Computed values

1. hydroxylated monoclinic ZrO2(-111), with 4.5 bridging OH per nm², C atom (bonded to 3 H and C) of intact adsorbed Si(nPr)Cl3, coverage 0.75 per nm²: r2SCAN on r2SCAN+rVV10 geometries (remark: partly dissociated, with a bond stretched by over 18%; at best metastable, as a reacted form is lower; a bond of the surface opens) ground-state QTAIM charge of C -0.01 e, Bader charge of C with the core hole (hole charge included) -1.09 e, gain in QTAIM electron population of the adsorbate due to the core hole (exaggerates the charge transfer) 0.12
2. m-HfO2, calcium-carbon pair (CaHf–CO), charge +2, on the O site with 3 Hf at 2.04 to 2.14 Å, atom: C with 2 O at 1.30 to 1.34 Å, 3 Hf at 2.45 to 2.78 Å and 1 Ca at 2.52 Å, part of the defect: DFT-r2SCAN C Bader charge q (ground state) 1.07 e
3. uncovered, distorted (100) face of TaN in its cubic phase, C atom (bonded to 3 H and C; one of 8 alike) of intact adsorbed Ti(OiPr)4, 0.65 nm⁻² coverage: r2SCAN on r2SCAN+rVV10 geometries (remark: the thin slab distorts; the surface is metastable, as it has a lower form) ground-state QTAIM charge of C 0.08 e, initial-state C 1s CLS range over like atoms (max − min) 0.42 eV
4. TiN(111), with a full layer of O in the places of the next N, and H on one O in three, C atom (in C2H6Al; bonded to 3 H and Al; C-Al 1.99 Å) of the adsorbed product of the step O-H* + AlMe3 → O-AlMe2* + CH4, coverage 1.08 per nm²: r2SCAN on r2SCAN+rVV10 geometries (remark: an idealized termination; the product may have lower forms) ground-state QTAIM charge of C -0.73 e
5. adsorbate-free wurtzite-type ZnO(10-10), C atom (in C5H7O2; bonded to O and 2 C; one of 2 alike) of reacted acetylacetone (enol) (split into C5H7O2 (on Zn) and H (on O)), 0.75 nm⁻² coverage: r2SCAN on r2SCAN+rVV10 geometries (remark: other products may be lower; less sure, as electrons probably drifted into a level that the hole pulls down) Bader charge of C with the core hole (hole charge included) -0.40 e, gain in QTAIM electron population of the adsorbate due to the core hole (exaggerates the charge transfer) 0.28
6. bare β-Si3N4(0001), C atom (bonded to H and 2 C, and to Si of the surface) of intact adsorbed RuCp2, coverage 0.67 per nm²: r2SCAN on r2SCAN+rVV10 geometries (remark: the surface is metastable, as it has a lower form; partly dissociated, with a bond stretched by over 18%) ground-state QTAIM charge of C -0.64 e, Bader charge of C with the core hole (hole charge included) -1.34 e, gain in QTAIM electron population of the adsorbate due to the core hole (exaggerates the charge transfer) 0.36
7. orthorhombic Si2N2O (#36), nitrogen-carbon pair (NO–CN), charge +2, atom: C with 1 N at 1.34 Å and 2 Si at 1.80 to 1.92 Å, part of the defect: DFT-r2SCAN C Bader charge q (ground state) -0.57 e
8. bare Cu(111), C atom (bonded to 2 H, N and C; one of 2 alike) of intact adsorbed trimethyl(pyrrolidino)silane, coverage 0.67 per nm²: r2SCAN on r2SCAN+rVV10 geometries ground-state QTAIM charge of C 0.26 e, Bader charge of C with the core hole (hole charge included) -0.77 e, gain in QTAIM electron population of the adsorbate due to the core hole (exaggerates the charge transfer) 0.34, initial-state C 1s CLS range over like atoms (max − min) 0.05 eV
9. pristine (010) facet of Pnma NiSi (smallest lattice constant b), C atom (bonded to H and 2 C, and to Si of the surface) of intact adsorbed pyrrole, 0.89 nm⁻² coverage: r2SCAN on r2SCAN+rVV10 geometries (remark: the thin slab distorts; the surface is metastable, as it has a lower form) ground-state QTAIM charge of C -0.54 e, Bader charge of C with the core hole (hole charge included) -1.19 e, gain in QTAIM electron population of the adsorbate due to the core hole (exaggerates the charge transfer) 0.63
10. 0.25 ML O(hcp)/Ru(0001)-(2×2), C atom (bonded to 3 H and C; one of 2 alike) of intact adsorbed HNEt2, 0.99 nm⁻² coverage: r2SCAN on r2SCAN+rVV10 geometries ground-state QTAIM charge of C -0.01 e, initial-state C 1s CLS range over like atoms (max − min) 0.21 eV
11. 4H-SiC (P63mc), Cl on C's site next to P on C's site, 4H polytype, charge 0, on the C site with 4 Si at 1.88 to 1.90 Å and the C site with 4 Si at 1.89 Å: DFT-r2SCAN average partial charge from Bader analysis of 4 carbon atoms 4.1 Å away from the defect center -2.74 e, average partial charge from Bader analysis of 2 carbon atoms 4.5 Å away from the defect center -2.75 e
12. pristine Pt(111), C atom (in C5MoO5; bonded to O, and to 3 Pt of the surface) of reacted Mo(CO)6 (split into C5MoO5 (on Pt) and CO (on Pt)), 0.94 nm⁻² coverage: r2SCAN on r2SCAN+rVV10 geometries (remark: other products may be lower) ground-state QTAIM charge of C 0.76 e, Bader charge of C with the core hole (hole charge included) -0.02 e, gain in QTAIM electron population of the adsorbate due to the core hole (exaggerates the charge transfer) 1.27
13. α-cristobalite SiO2(101) surface with 4.9 OCH3 groups per nm², C atom (in C2H6Ga; bonded to 3 H and Ga; one of 2 alike) of reacted GaMe3 (split into C2H6Ga (on O) and C2H6 (with CH3 from the slab, with no bond to the surface)), 0.61 nm⁻² coverage: r2SCAN on r2SCAN+rVV10 geometries (remark: other products may be lower) ground-state QTAIM charge of C -0.45 e, Bader charge of C with the core hole (hole charge included) -1.22 e, gain in QTAIM electron population of the adsorbate due to the core hole (exaggerates the charge transfer) 0.19, initial-state C 1s CLS range over like atoms (max − min) 0.07 eV
14. W(110) with one threefold-site O atom per two top-layer W atoms (2×1 periodicity), C atom (in C2H5; bonded to 3 H and C) of the adsorbed product of the step ZnEt2 → ZnEt* + Et*, 0.88 nm⁻² coverage: r2SCAN on r2SCAN+rVV10 geometries (remark: the product may have lower forms) ground-state QTAIM charge of C -0.01 e, Bader charge of C with the core hole (hole charge included) -1.12 e, gain in QTAIM electron population of the adsorbate due to the core hole (exaggerates the charge transfer) 0.48
15. pristine Rh(111), C atom (bonded to 3 C and Ru) of intact adsorbed Ru(EtCp)2, 1.01 nm⁻² coverage: r2SCAN on r2SCAN+rVV10 geometries (remark: partly dissociated, with a bond stretched by over 18%) ground-state QTAIM charge of C -0.07 e